InGaZnO₄ (amorphous, low density, 4.75 g/cm³), Ga atom (neighbours O at 1.79, 1.80 and 1.84 Å; nearest metal Zn at 2.85 Å; 1.9 Å from the defect) at an O vacancy (charge +1; the missing O was bonded to 2 In and 1 Ga; nearest metals In at 1.6 Å, Ga at 1.9 Å, Zn at 2.5 Å, In at 2.8 Å and Ga at 3.0 Å); HSE06 on r2SCAN geometries (remark: not checked against measurements; a learned potential made the glass; this method's Ga and In couplings were 30 to 70% too small in two measured radicals; the isotropic part lacks core polarization; this form is never the stable one in HSE06); isotropic ⁶⁹Ga hyperfine coupling 386 MHz; principal ⁶⁹Ga hyperfine value (smallest in size) 339 MHz; principal ⁶⁹Ga hyperfine value (middle in size) 342 MHz; principal ⁶⁹Ga hyperfine value (largest in size) 476 MHz